Relaxed structures from a DFT study of an N vacancy near the interface of amorphous Al2O3 on amorphous Si3N4

They can include metastable forms and reference structures, such as a clean host or a free molecule. Learned potentials proposed many of the starting structures, and made any amorphous part.

A periodic cell (Al52N71O78Si54, charge -1), relaxed in r2SCAN:
255
Lattice="11 0 0 0 11 0 0 0 22.616" pbc="T T T"
O 3.923 7.563 0.047
Si 5.802 1.117 0.222
N 6.591 2.645 0.236
O 0.096 4.763 0.214
Si 0.88 6.221 0.164
N 10.715 1.933 0.426
N 4.525 4.887 0.397
N 0.102 10.252 0.449
O 0.011 7.55 0.502
Si 10.115 8.906 0.703
Al 1.996 9.917 0.742
N 2.262 3.265 0.799
Si 5.98 4.16 0.797
Al 8.763 2.332 0.956
O 8.544 0.537 1.119
Si 3.143 1.778 1.062
N 2.164 6.08 1.25
N 1.954 0.638 1.312
Si 3.118 4.654 1.345
N 6.837 9.164 1.358
Si 0.293 0.667 1.524
Si 3.265 7.371 1.56
N 8.881 5.934 1.658
N 6.001 0.54 1.816
Si 6.179 7.647 1.869
Si 7.432 10.665 2.002
N 2.515 8.796 2.077
N 9.496 8.96 2.259
N 6.4 4.641 2.389
N 4.004 1.915 2.546
N 4.587 7.031 2.625
Si 8.813 7.379 2.623
N 8.799 3.121 2.692
Si 8.132 4.713 2.675
Si 4.784 0.412 3.016
N 3.6 4.485 3.051
N 10.87 0.335 3.153
Si 5.024 5.433 3.244
N 7.2 7.296 3.223
Si 3.358 9.503 3.401
Si 9.666 10.118 3.578
N 8.053 10.748 3.638
Si 3.312 2.926 3.743
N 2.739 0.053 3.954
N 1.627 2.518 3.994
N 9.642 7.201 4.038
Si 1.236 0.869 4.112
N 0.389 4.931 4.174
Si 8.829 3.074 4.443
N 5.546 0.602 4.545
N 8.441 4.954 4.462
Si 10.159 5.787 4.739
Si 7.212 6.388 4.674
N 5.701 5.591 4.828
Si 7.173 0.394 4.963
Si 0.684 3.562 5.013
N 2.886 8.879 5.091
N 10.01 9.511 5.165
N 7.628 2.167 5.283
N 4.005 2.762 5.357
N 10.204 2.773 5.513
Si 9.353 7.956 5.553
Si 2.666 10.536 5.601
N 1.101 0.277 5.747
Si 4.862 1.349 5.899
N 7.632 7.491 5.906
N 10.207 6.664 6.262
N 7.172 10.287 6.349
Si 5.193 5.516 6.444
Si 2.984 7.864 6.441
Si 10.831 10.415 6.381
N 1.48 3.702 6.544
N 3.767 0.29 6.649
Si 3.156 3.426 6.705
N 4.643 7.234 6.722
Si 7.149 2.885 6.81
N 3.764 4.95 7.047
N 9.69 0.492 7.08
Si 7.17 8.634 7.056
N 6.02 1.621 7.191
Si 10.009 2.151 7.19
N 1.845 6.755 7.203
N 6.258 4.361 7.283
Si 0.171 6.51 7.585
N 0.424 9.417 7.631
Si 8.318 10.668 7.562
N 8.752 8.974 7.694
N 8.595 2.873 7.827
N 3.182 8.975 7.848
Si 3.5 0.838 8.241
N 3.477 2.53 8.15
Si 0.855 3.915 8.158
Si 2.912 5.843 8.229
Si 4.547 7.991 8.246
N 0.222 2.372 8.498
N 10.678 5.069 8.484
N 6.181 8.4 8.555
Si 10.139 8.845 8.626
Si 1.813 9.642 8.633
N 2.022 0.314 8.837
Si 6.236 1.106 8.837
N 10.699 7.369 8.993
N 7.58 0.033 9.067
Si 6.02 4.053 9.055
N 2.131 4.609 9.079
N 4.744 0.479 9.391
N 3.806 6.871 9.389
Si 8.275 3.237 9.489
N 6.684 2.539 9.591
Si 3.238 3.436 9.611
N 7.492 4.807 9.586
Si 1.161 1.527 9.697
N 4.651 4.299 10.025
Si 10.575 6.031 9.964
N 9.904 9.786 9.978
Si 6.189 8.433 10.291
N 1.599 9.141 10.272
Si 8.372 10.322 10.443
N 2.305 2.457 10.644
Al 3.059 8.115 10.697
N 9.337 3.07 10.831
O 6.283 6.742 10.846
N 4.696 9.097 10.842
Si 7.657 5.743 10.899
O 9.2 6.211 10.92
N 0.26 0.822 10.993
Al 4.551 5.807 11.043
Si 0.291 10.033 10.961
Si 4.57 10.841 10.958
O 0.705 5.906 11.084
N 7.473 9.035 11.203
Si 9.83 1.595 11.575
N 8.64 0.431 11.675
O 3.236 0.106 11.926
O 3.418 6.907 11.951
N 5.669 0.431 12.133
Al 2.644 1.759 12.317
Al 9.219 3.993 12.444
O 7.658 4.966 12.427
O 10.977 9.561 12.429
O 4.955 5.181 12.791
Al 0.936 5.802 12.781
Al 7.348 0.311 12.899
Al 7.304 8.457 12.98
O 3.986 2.776 13.063
O 9.811 2.318 13.192
O 10.559 4.708 13.275
Al 5.343 1.77 13.436
O 1.989 4.449 13.357
Al 4.755 10.242 13.421
O 6.155 7.244 13.478
Al 4.293 7.258 13.477
O 1.431 1.706 13.719
O 1.136 7.199 13.716
Al 9.932 9.722 13.725
Al 6.492 5.487 13.797
O 8.88 8.264 13.802
O 7.082 1.784 13.927
Al 0.637 3.367 13.932
Al 3.687 4.405 13.941
O 3.926 8.866 13.929
O 6.619 9.846 13.892
O 8.741 10.91 14.258
O 4.457 0.606 14.48
O 3.803 6.168 14.774
Al 8.813 1.706 14.856
O 0.274 9.868 14.891
O 7.897 5.941 15.009
Al 0.875 8.205 15.028
Al 1.002 0.536 15.064
O 5.954 4.259 15.098
Al 8.82 7.398 15.395
O 8.771 3.414 15.491
O 3.396 3.671 15.642
Al 7.481 10.264 15.566
O 10.505 1.253 15.718
O 0.57 3.56 15.703
O 10.528 7.397 15.961
O 2.338 0.126 16.122
Al 7.47 4.551 16.14
Al 4.259 0.268 16.205
Al 3.089 6.774 16.235
O 2.182 8.293 16.202
O 8.116 8.762 16.321
O 8.175 0.87 16.45
O 6.033 10.731 16.389
Al 4.965 3.463 16.504
O 1.75 5.686 16.592
Al 10.082 3.58 16.669
Al 2.001 3.937 16.701
O 4.856 1.765 16.912
Al 0.175 6.302 17.2
Al 6.606 1.326 17.297
O 6.785 3.218 17.333
O 9.802 5.195 17.339
Al 2.347 9.716 17.285
Al 9.915 0.81 17.373
O 6.837 5.699 17.402
O 4.151 6.882 17.604
O 4.004 10.105 17.587
O 9.597 2.494 17.982
O 4.498 4.175 18.054
Al 5.885 7.003 18.055
O 9.581 10.181 18.064
O 6.379 8.642 18.249
Al 8.215 8.962 18.227
O 1.497 3.431 18.318
O 0.488 0.804 18.355
O 1.385 9.277 18.646
Al 5.407 10.09 18.672
O 6.69 0.382 18.832
Al 6.268 4.482 18.763
O 0.801 6.456 18.821
O 8.971 7.446 18.823
Al 3.805 6.203 19.302
Al 10.998 10.29 19.308
Al 1.46 1.925 19.421
Al 9.191 5.772 19.38
Al 9.186 3.168 19.539
O 5.552 6.082 19.549
Al 4.011 3.364 19.623
O 7.916 4.49 19.559
O 3.246 1.784 19.684
O 10.354 4.473 19.776
Al 1.123 4.828 19.924
Al 1.313 7.813 19.889
O 2.973 4.81 19.97
O 3.142 7.666 20.021
O 7.994 9.451 20.084
O 5.684 3.427 20.157
O 4.493 10.165 20.176
Al 7.878 0.305 20.294
O 8.07 2.095 20.346
O 10.868 8.775 20.411
O 9.77 0.272 20.455
Al 9.211 8.172 20.606
O 1.366 0.531 20.695
O 1.048 3.148 20.926
Al 3.297 0.338 20.951
O 9.094 6.438 21.098
Al 7.167 3.421 21.225
O 1.164 6.329 21.175
Al 4.093 8.672 21.206
O 5.868 8.117 21.378
Al 10.909 0.535 21.71
O 6.717 0.069 21.776
O 2.81 9.752 21.847
Al 7.029 9.247 22.131
O 8.809 3.663 22.244
O 6.863 5.151 22.216
O 8.849 8.781 22.276
N 4.155 1.213 22.396
Al 8.75 5.414 22.512
Al 5.522 6.566 22.461
Si 0.769 3.271 22.578

A periodic cell (Al52N71O78Si54, net moment 1 μB), relaxed in r2SCAN:
255
Lattice="11 0 0 0 11 0 0 0 22.616" pbc="T T T"
O 3.945 7.544 0.024
Si 5.798 1.115 0.214
N 6.585 2.65 0.233
O 0.088 4.761 0.22
Si 0.879 6.216 0.159
N 10.716 1.93 0.428
N 4.53 4.885 0.385
O 0.021 7.545 0.52
N 0.11 10.247 0.452
Si 10.124 8.902 0.705
Al 2.005 9.92 0.735
N 2.263 3.266 0.793
Si 5.99 4.158 0.798
Al 8.775 2.327 0.96
O 8.541 0.529 1.104
Si 3.147 1.778 1.055
N 2.173 6.077 1.239
N 1.96 0.637 1.313
Si 3.118 4.648 1.338
N 6.803 9.146 1.302
Si 0.3 0.665 1.526
Si 3.262 7.37 1.525
N 8.867 5.949 1.662
N 5.996 0.518 1.805
Si 6.141 7.764 2.012
Si 7.437 10.659 1.987
N 2.54 8.792 2.064
N 9.48 8.968 2.253
N 6.418 4.643 2.382
N 4.016 1.928 2.534
N 4.63 7.003 2.544
Si 8.824 7.387 2.629
N 8.812 3.118 2.692
Si 8.152 4.707 2.676
Si 4.785 0.425 3.02
N 3.614 4.491 3.038
N 10.875 0.334 3.152
Si 5.054 5.401 3.238
N 7.204 7.323 3.244
Si 3.361 9.505 3.405
Si 9.667 10.121 3.581
N 8.044 10.736 3.625
Si 3.317 2.929 3.742
N 2.759 0.06 3.946
N 1.632 2.523 3.985
Si 1.246 0.872 4.109
N 9.633 7.21 4.05
N 0.389 4.934 4.165
Si 8.839 3.068 4.446
N 5.549 0.609 4.54
N 8.44 4.96 4.457
Si 10.173 5.801 4.744
Si 7.227 6.378 4.694
N 5.7 5.604 4.819
Si 7.174 0.393 4.962
Si 0.689 3.568 5.01
N 2.891 8.876 5.08
N 10.013 9.516 5.162
N 7.634 2.164 5.277
N 4.01 2.769 5.351
N 10.211 2.776 5.509
Si 9.35 7.968 5.578
Si 2.679 10.536 5.602
N 1.113 0.271 5.736
Si 4.868 1.357 5.899
N 7.63 7.488 5.914
N 10.215 6.669 6.264
N 7.176 10.286 6.342
Si 5.194 5.522 6.446
Si 2.986 7.865 6.441
Si 10.839 10.419 6.38
N 1.483 3.705 6.538
N 3.775 0.294 6.645
Si 3.159 3.431 6.705
N 4.649 7.241 6.717
Si 7.155 2.886 6.81
N 3.766 4.956 7.042
N 9.696 0.496 7.071
Si 7.166 8.636 7.062
N 6.027 1.621 7.185
Si 10.015 2.154 7.192
N 1.849 6.755 7.199
N 6.263 4.365 7.273
Si 0.177 6.511 7.59
N 0.429 9.418 7.628
Si 8.325 10.669 7.555
N 8.765 8.97 7.67
N 8.6 2.877 7.823
N 3.184 8.981 7.838
N 3.484 2.533 8.145
Si 3.504 0.841 8.24
Si 0.858 3.917 8.157
Si 2.915 5.845 8.231
Si 4.548 7.995 8.245
N 0.228 2.373 8.493
N 10.681 5.071 8.482
N 6.183 8.403 8.557
Si 10.143 8.845 8.625
Si 1.816 9.644 8.632
N 2.024 0.317 8.831
Si 6.241 1.105 8.835
N 10.704 7.37 8.994
N 7.584 0.029 9.059
Si 6.024 4.056 9.053
N 2.135 4.608 9.075
N 4.747 0.48 9.389
N 3.806 6.876 9.385
Si 8.279 3.242 9.488
N 6.689 2.541 9.583
Si 3.242 3.436 9.61
N 7.494 4.811 9.584
Si 1.164 1.527 9.697
N 4.654 4.302 10.02
Si 10.576 6.032 9.965
N 9.901 9.787 9.973
Si 6.188 8.434 10.296
N 1.599 9.144 10.269
Si 8.371 10.324 10.444
N 2.31 2.454 10.641
Al 3.058 8.115 10.699
N 9.339 3.073 10.83
O 6.282 6.745 10.847
N 4.694 9.1 10.841
Si 7.657 5.747 10.9
O 9.2 6.214 10.919
N 0.26 0.823 10.991
Al 4.555 5.805 11.049
Si 0.289 10.033 10.96
Si 4.57 10.844 10.958
O 0.707 5.904 11.083
N 7.469 9.041 11.207
Si 9.83 1.597 11.574
N 8.638 0.434 11.675
O 3.238 0.104 11.935
O 3.421 6.906 11.951
N 5.667 0.434 12.134
Al 2.64 1.759 12.318
Al 9.216 3.998 12.442
O 7.657 4.973 12.429
O 10.972 9.559 12.427
O 4.956 5.171 12.793
Al 0.932 5.801 12.782
Al 7.345 0.312 12.9
Al 7.293 8.462 12.985
O 3.979 2.773 13.07
O 9.809 2.322 13.194
O 10.553 4.713 13.278
Al 5.342 1.773 13.437
O 1.982 4.446 13.36
Al 4.737 10.249 13.419
O 6.146 7.245 13.48
Al 4.285 7.266 13.48
O 1.424 1.706 13.719
O 1.138 7.197 13.719
Al 9.923 9.725 13.721
Al 6.485 5.489 13.8
O 8.87 8.268 13.805
O 7.079 1.788 13.929
Al 0.626 3.367 13.931
Al 3.68 4.404 13.939
O 3.915 8.871 13.935
O 6.608 9.851 13.902
O 8.733 10.911 14.26
O 4.466 0.609 14.492
O 3.799 6.166 14.771
Al 8.805 1.71 14.852
O 0.264 9.868 14.893
O 7.884 5.947 15.024
Al 0.868 8.205 15.024
Al 0.992 0.537 15.06
O 5.948 4.264 15.115
Al 8.813 7.403 15.393
O 8.758 3.418 15.498
O 3.389 3.67 15.649
Al 7.464 10.264 15.569
O 10.496 1.253 15.721
O 0.558 3.566 15.706
O 10.521 7.393 15.963
O 2.328 0.131 16.121
Al 7.461 4.557 16.148
Al 4.248 0.273 16.212
Al 3.086 6.775 16.228
O 2.173 8.29 16.204
O 8.108 8.763 16.329
O 8.163 0.87 16.448
O 6.023 10.713 16.433
Al 4.957 3.467 16.509
O 1.752 5.684 16.604
Al 10.07 3.582 16.668
Al 1.99 3.933 16.699
O 4.858 1.768 16.92
Al 0.175 6.301 17.197
Al 6.608 1.333 17.305
Al 2.33 9.717 17.278
Al 9.903 0.806 17.37
O 6.785 3.222 17.353
O 9.795 5.196 17.363
O 6.838 5.7 17.434
O 4.154 6.875 17.6
O 3.981 10.113 17.598
O 9.591 2.49 17.98
O 4.499 4.182 18.068
Al 5.879 7.001 18.077
O 9.552 10.186 18.091
Al 8.204 8.955 18.224
O 1.496 3.428 18.324
O 6.377 8.637 18.274
O 0.476 0.796 18.36
O 1.371 9.268 18.643
Al 5.412 10.103 18.639
O 6.703 0.387 18.842
Al 6.269 4.475 18.771
O 0.79 6.447 18.826
O 8.964 7.454 18.84
Al 3.784 6.183 19.275
Al 10.991 10.284 19.31
Al 1.46 1.914 19.415
Al 9.2 5.766 19.367
Al 9.187 3.166 19.532
Al 4.01 3.357 19.627
O 7.913 4.489 19.584
O 5.528 6.082 19.585
O 3.249 1.774 19.679
O 10.352 4.462 19.787
Al 1.12 4.814 19.915
Al 1.309 7.809 19.882
O 2.968 4.799 19.982
O 3.14 7.654 20.014
O 7.962 9.439 20.145
O 5.683 3.43 20.174
O 4.52 10.152 20.173
Al 7.883 0.31 20.294
O 8.086 2.094 20.359
O 10.87 8.772 20.422
O 9.767 0.257 20.467
Al 9.22 8.16 20.612
O 1.372 0.522 20.697
Al 3.306 0.332 20.94
O 1.047 3.138 20.929
O 9.111 6.429 21.097
Al 7.177 3.413 21.22
O 1.165 6.324 21.177
Al 4.098 8.671 21.179
O 5.887 8.061 21.408
Al 10.915 0.529 21.71
O 6.714 0.075 21.773
O 2.828 9.742 21.845
Al 7.056 9.251 22.049
O 8.79 3.673 22.266
O 6.86 5.207 22.253
Al 5.443 6.484 22.317
O 8.856 8.757 22.291
N 4.154 1.213 22.388
Al 8.781 5.42 22.517
Si 0.767 3.267 22.575

A periodic cell (Al52N71O78Si54, charge -2, net moment 1 μB), relaxed in r2SCAN:
255
Lattice="11 0 0 0 11 0 0 0 22.616" pbc="T T T"
O 3.922 7.567 0.047
Si 5.802 1.119 0.223
N 6.588 2.648 0.239
O 0.098 4.763 0.22
Si 0.88 6.221 0.166
N 10.718 1.935 0.433
N 4.524 4.891 0.394
O 0.013 7.551 0.507
N 0.102 10.253 0.454
Si 10.116 8.907 0.709
Al 1.998 9.92 0.736
N 2.264 3.269 0.798
Si 5.979 4.163 0.798
Al 8.765 2.338 0.967
O 8.542 0.545 1.121
Si 3.145 1.781 1.059
N 1.958 0.639 1.308
Si 3.12 4.659 1.344
N 2.164 6.085 1.251
N 6.838 9.171 1.354
Si 0.299 0.669 1.532
Si 3.263 7.379 1.56
N 8.878 5.945 1.663
N 5.996 0.544 1.817
Si 6.174 7.656 1.864
Si 7.429 10.673 2.005
N 2.513 8.805 2.073
N 9.493 8.969 2.264
N 6.394 4.649 2.39
N 4.003 1.923 2.541
N 4.584 7.036 2.621
Si 8.806 7.391 2.629
N 8.794 3.134 2.699
Si 8.124 4.726 2.68
Si 4.779 0.421 3.023
N 3.596 4.49 3.048
N 10.875 0.334 3.159
Si 5.017 5.441 3.248
N 7.191 7.306 3.219
Si 3.344 9.519 3.404
Si 9.661 10.128 3.587
N 8.051 10.77 3.64
Si 3.306 2.93 3.74
N 2.743 0.072 3.97
N 1.615 2.525 3.981
Si 1.234 0.873 4.133
N 9.623 7.22 4.051
N 0.369 4.952 4.18
N 5.547 0.626 4.544
Si 8.819 3.092 4.453
N 8.426 4.973 4.465
Si 7.195 6.411 4.678
N 5.69 5.608 4.829
Si 10.135 5.803 4.751
Si 7.172 0.427 4.969
Si 0.673 3.573 4.999
N 2.862 8.884 5.069
N 9.991 9.523 5.176
N 7.614 2.204 5.298
N 4.005 2.773 5.345
N 10.197 2.785 5.508
Si 9.317 7.976 5.568
Si 2.671 10.536 5.622
N 1.096 0.263 5.762
Si 4.869 1.372 5.906
N 7.593 7.532 5.901
N 10.149 6.668 6.279
N 7.155 10.326 6.349
Si 5.177 5.554 6.45
Si 2.933 7.867 6.421
Si 10.806 10.425 6.401
N 1.487 3.693 6.511
N 3.782 0.302 6.653
Si 3.16 3.437 6.691
N 4.593 7.258 6.705
Si 7.141 2.948 6.834
N 3.743 4.971 7.017
N 9.666 0.519 7.074
Si 7.128 8.674 7.061
N 6.013 1.681 7.2
Si 9.99 2.178 7.2
N 1.789 6.761 7.185
N 6.268 4.446 7.311
Si 0.119 6.513 7.596
Si 8.294 10.703 7.57
N 8.711 9.002 7.705
N 0.368 9.411 7.656
N 8.597 2.948 7.831
N 3.119 9.002 7.8
N 3.466 2.542 8.134
Si 0.88 3.895 8.121
Si 3.504 0.853 8.249
Si 2.881 5.859 8.203
Si 4.484 8.026 8.227
N 0.229 2.368 8.475
N 10.721 5.054 8.47
N 6.112 8.458 8.525
Si 1.773 9.658 8.629
Si 10.085 8.834 8.661
N 2.021 0.324 8.836
Si 6.233 1.192 8.858
N 2.134 4.604 9.043
N 10.58 7.327 9.028
N 7.571 0.109 9.063
Si 6.054 4.174 9.104
N 4.748 0.547 9.413
N 3.724 6.905 9.353
Si 8.291 3.335 9.512
N 6.7 2.638 9.587
Si 3.242 3.449 9.597
Si 1.154 1.538 9.704
N 7.506 4.933 9.686
N 4.633 4.334 10.015
Si 10.712 5.963 9.978
N 9.86 9.793 9.997
Si 6.095 8.453 10.273
N 1.544 9.138 10.251
Si 8.331 10.365 10.438
N 2.292 2.49 10.637
Al 2.994 8.11 10.701
N 9.364 3.044 10.812
O 6.074 6.802 10.779
N 4.602 9.13 10.794
N 0.248 0.83 10.986
Al 4.513 5.833 11.034
O 9.443 5.757 11.037
Si 7.704 5.976 10.993
Si 0.264 10.053 10.956
Si 4.527 10.857 10.965
O 0.906 5.982 11.051
N 7.388 9.096 11.151
Si 9.829 1.613 11.619
N 8.635 0.442 11.689
O 3.182 0.153 11.868
O 3.383 6.912 11.958
N 5.656 0.378 12.149
Al 9.309 4.28 12.184
Al 2.646 1.782 12.313
O 7.641 4.966 12.445
O 10.996 9.568 12.43
O 4.923 5.197 12.802
Al 1.031 5.781 12.77
Al 7.35 0.251 12.899
Al 7.376 8.318 12.869
O 4.02 2.749 13.077
O 9.915 2.271 13.221
O 10.619 4.708 13.23
Al 5.348 1.71 13.446
O 2.01 4.387 13.356
Al 4.313 7.195 13.475
O 6.165 7.213 13.504
Al 4.859 10.149 13.457
O 1.471 1.681 13.733
O 1.165 7.167 13.738
Al 9.953 9.704 13.728
Al 6.509 5.455 13.78
O 8.926 8.234 13.79
Al 0.581 3.311 13.895
Al 3.699 4.37 13.949
O 3.952 8.813 13.932
O 6.68 9.757 13.863
O 7.08 1.712 13.953
O 8.767 10.882 14.267
O 4.473 0.529 14.478
Al 8.842 1.698 14.815
O 3.797 6.132 14.791
O 0.296 9.843 14.897
O 7.911 5.921 15.03
Al 0.887 8.18 15.035
Al 1.027 0.515 15.057
O 5.956 4.237 15.102
Al 8.833 7.377 15.38
O 8.772 3.385 15.51
Al 7.506 10.229 15.541
O 10.535 1.229 15.726
O 0.556 3.556 15.683
O 3.4 3.634 15.654
O 10.538 7.373 15.969
O 2.353 0.106 16.135
Al 7.475 4.526 16.131
Al 4.277 0.231 16.201
Al 3.094 6.753 16.24
O 2.185 8.27 16.221
O 8.138 8.738 16.323
O 8.2 0.844 16.447
O 6.059 10.691 16.382
Al 4.973 3.434 16.502
O 1.76 5.662 16.611
Al 10.084 3.56 16.668
Al 1.988 3.909 16.678
O 4.88 1.731 16.896
Al 0.184 6.278 17.201
Al 6.633 1.298 17.276
O 6.795 3.194 17.341
Al 2.357 9.698 17.29
Al 9.919 0.79 17.362
O 9.813 5.173 17.366
O 6.845 5.673 17.41
O 4.16 6.866 17.61
O 4.021 10.075 17.588
O 9.61 2.473 17.99
O 4.514 4.15 18.055
Al 5.896 6.981 18.054
O 9.589 10.164 18.075
Al 8.224 8.945 18.216
O 1.496 3.414 18.31
O 6.391 8.62 18.256
O 0.492 0.786 18.364
O 1.397 9.269 18.659
Al 5.424 10.074 18.669
O 6.704 0.368 18.828
Al 6.277 4.458 18.758
O 0.797 6.445 18.828
O 8.974 7.436 18.833
Al 3.814 6.193 19.303
Al 0 10.278 19.31
Al 1.463 1.914 19.413
Al 9.202 5.756 19.373
Al 9.19 3.155 19.536
Al 4.018 3.354 19.618
O 7.922 4.477 19.569
O 5.558 6.066 19.554
O 3.25 1.775 19.679
O 10.358 4.457 19.792
Al 1.127 4.818 19.92
Al 1.317 7.803 19.889
O 2.976 4.799 19.963
O 3.147 7.655 20.024
O 7.993 9.442 20.096
O 5.689 3.415 20.164
O 4.502 10.161 20.174
Al 7.883 0.298 20.292
O 8.08 2.087 20.359
O 10.871 8.764 20.416
O 9.774 0.261 20.462
Al 9.213 8.161 20.608
O 1.372 0.533 20.705
Al 3.302 0.336 20.947
O 1.058 3.144 20.93
O 9.101 6.428 21.099
Al 7.173 3.419 21.228
O 1.169 6.323 21.179
Al 4.096 8.669 21.202
O 5.87 8.114 21.379
Al 10.912 0.537 21.715
O 6.718 0.07 21.776
O 2.813 9.75 21.842
Al 7.035 9.248 22.123
O 6.865 5.154 22.22
O 8.808 3.665 22.26
O 8.853 8.773 22.28
N 4.156 1.213 22.392
Al 8.749 5.416 22.518
Al 5.521 6.567 22.461
Si 0.772 3.271 22.578
